Simulation summary

RPBE on r2SCAN+rVV10 geometries gives a shorted Hf$_{0.5}$Zr$_{0.5}$O$_{2}$-based FeCAP (Pca21 phase, (111) orientation) with Pt(111) electrodes (6 cation planes thick, ordered alloy, fcc Pt strained to fit the film, abrupt single-domain model, polarization counted from cubic fluorite, with 1/2 N added for each outermost cation at its top interface) (remark: not checked against measurements; an electrode reconstructed; such voltages were far off in lab checks, mostly with the wrong sign) a V$_{bi}$ at D = 0 (top electron barrier minus bottom) of 0.09 V.
RPBE on r2SCAN+rVV10 geometries gives wurtzite AlN(0001) sandwiched between short-circuited Ru(0001) electrodes (8 cation planes thick, hcp Ru strained to fit the film, abrupt single-domain model, with 1/3 H added for each outermost cation at its top interface) (remark: not checked against measurements; sensitive to the k-mesh; such voltages were far off in lab checks, mostly with the wrong sign) a V$_{bi}$ at D = 0 (top electron barrier minus bottom) of 0.00 V.
LDA on r2SCAN+rVV10 geometries gives (001)-oriented polar orthorhombic Hf$_{0.5}$Zr$_{0.5}$O$_{2}$ (space group Pca2_1) between short-circuited oxygen-terminated IrO$_{2}$(100) electrodes (8 cation planes thick, ordered alloy, rutile IrO2 strained to fit the film, abrupt single-domain model, polarization counted from cubic fluorite, with 1/2 O removed and 1/2 F added for each outermost cation at its top interface) (remark: not checked against measurements; an electrode reconstructed; such voltages were far off in lab checks, mostly with the wrong sign) a V$_{bi}$ at D = 0 (top electron barrier minus bottom) of -0.39 V.
LDA on r2SCAN+rVV10 geometries predicts that a short-circuited bottom SrRuO$_{3}$(001) (SrO-terminated) / tetragonal P4mm PbTiO$_{3}$(001) / top Pd(001) capacitor (17 cation planes thick, ending in TiO2, cubic perovskite SrRuO3 and fcc Pd strained to fit the film, abrupt single-domain model) (remark: not checked against measurements; sensitive to spin; a band edge is near the Fermi level in r2SCAN+rVV10, so carriers may spill into the film; carriers spilled into the film in r2SCAN+rVV10, so barriers and fields reflect a pinned band edge, not the interface; such voltages were far off in lab checks, mostly with the wrong sign) has a V$_{bi}$ at D = 0 (top electron barrier minus bottom) of -0.30 V.
TASK on r2SCAN+rVV10 geometries gives (001)-oriented polar orthorhombic ZrO$_{2}$ (space group Pca2_1) between short-circuited titanium-terminated TiN(111) electrodes (8 cation planes thick, rock-salt TiN strained to fit the film, abrupt single-domain model, polarization counted from cubic fluorite, with 1/2 O added and 1/2 H added for each outermost cation at its top interface) (remark: not checked against measurements; a band edge is near the Fermi level in r2SCAN+rVV10, so carriers may spill into the film; electrons in the film probably pin an interface's barrier; such voltages were far off in lab checks, mostly with the wrong sign) a V$_{bi}$ at D = 0 (top electron barrier minus bottom) of 0.32 V.
TASK on r2SCAN+rVV10 geometries gives a shorted metal-ferroelectric-metal structure of Pca2_1 Hf$_{0.5}$Zr$_{0.5}$O$_{2}$(001) with Mo(110) as top and bottom electrodes (8 cation planes thick, ordered alloy, bcc Mo strained to fit the film, abrupt single-domain model, polarization counted from cubic fluorite, with 1/6 O removed for each outermost cation at its top interface) (remark: not checked against measurements; such voltages were far off in lab checks, mostly with the wrong sign) a V$_{bi}$ at D = 0 (top electron barrier minus bottom) of 0.08 V.
PBEsol on r2SCAN+rVV10 geometries gives (0001)-oriented wurtzite Al$_{0.67}$Sc$_{0.33}$N between shorted (110)-oriented molybdenum electrodes (8 cation planes thick, ordered alloy with zigzag chains of the rarer cation, bcc Mo strained to fit the film, abrupt single-domain model, with Ta in place of the metal of the electrode's first plane at its top interface) (remark: not checked against measurements; such voltages were far off in lab checks, mostly with the wrong sign) a V$_{bi}$ at D = 0 (top electron barrier minus bottom) of -0.14 V.
PBEsol on r2SCAN+rVV10 geometries predicts that a shorted metal-ferroelectric-metal structure of Pca2_1 HfO$_{2}$(111) with Ru(0001) as top and bottom electrodes (6 cation planes thick, hcp Ru strained to fit the film, abrupt single-domain model, polarization counted from cubic fluorite, with 1/2 O removed for each outermost cation at its top interface) (remark: not checked against measurements; such voltages were far off in lab checks, mostly with the wrong sign) has a V$_{bi}$ at D = 0 (top electron barrier minus bottom) of -0.24 V.
TASK on r2SCAN+rVV10 geometries predicts that (001)-oriented polar orthorhombic Hf$_{0.5}$Zr$_{0.5}$O$_{2}$ (space group Pca2_1) between short-circuited titanium-terminated TiN(111) electrodes (8 cation planes thick, ordered alloy, rock-salt TiN strained to fit the film, single domain, polarization counted from cubic fluorite, with Al in place of all the outermost cations and 1/2 O removed for each outermost cation at its top interface) (remark: not checked against measurements; an interface reacted; such voltages were far off in lab checks, mostly with the wrong sign) has a V$_{bi}$ at D = 0 (top electron barrier minus bottom) of 0.47 V.
LDA on r2SCAN+rVV10 geometries predicts that a short-circuited TiN(111)/Al$_{0.67}$Sc$_{0.33}$N(0001)/TiN(111) capacitor with a wurtzite film and Ti-terminated electrodes (8 cation planes thick, ordered alloy with zigzag chains of the rarer cation, rock-salt TiN strained to fit the film, single domain, with 1/3 O added for each outermost cation at its top interface) (remark: not checked against measurements; the electrode is strained by up to 5.6%; an interface reacted; sensitive to spin; carriers spilled into the film in r2SCAN+rVV10, so barriers and fields reflect a pinned band edge, not the interface; such voltages were far off in lab checks, mostly with the wrong sign) has a V$_{bi}$ at D = 0 (top electron barrier minus bottom) of -0.48 V.